When CaPtZn4 (space group F-43m) is calculated with r2SCAN meta-GGA, the volume is 15.5 Å^3/atom.
When BeFPSr (space group P4/nmm) is calculated with r2SCAN meta-GGA, the volume is 16.3 Å^3/atom.
We ran r2SCAN meta-GGA on MnRuSnTa (space group F-43m) and found that its volume is 15.2 Å^3/atom.
We ran r2SCAN meta-GGA on CaRh₂Sn₄ (space group Pnma) and found that its volume is 21.1 Å^3/atom.
When Sr2Zn3Sn (space group Fmmm) is calculated with r2SCAN meta-GGA, the volume is 26.4 Å^3/atom.
When MnS₁₄Sn₂Y₆ (space group P3) is calculated with r2SCAN meta-GGA, the volume is 22.1 Å^3/atom.
We ran r2SCAN meta-GGA on CrIr₁₂Ru₃ (space group P4/mmm) and found that its volume is 14.0 Å^3/atom.
When Zr2PdZn (space group P4/mmm) is calculated with r2SCAN meta-GGA, the volume is 18.4 Å^3/atom.
We ran r2SCAN+U on F₅GaTi (space group C2/c) and found that its volume is 15.5 Å^3/atom.
We ran r2SCAN+rVV10 on CsLiSnTe₂ (space group C2/m) and found that its volume is 39.1 Å^3/atom.
We ran r2SCAN meta-GGA on Ba3Sr4Ca3 (space group Pm) and found that its volume is 56.4 Å^3/atom.
When Co₃CrTa₂ (space group R-3m) is calculated with r2SCAN meta-GGA, the volume is 13.1 Å^3/atom.